Compound & Symmetry & Theory & Conduction-band deformation potential [eV] \\
\hline
PbIn2S4 & Pnma & strained cells' levels (r2SCAN, without spin-orbit coupling) & 2.3 \\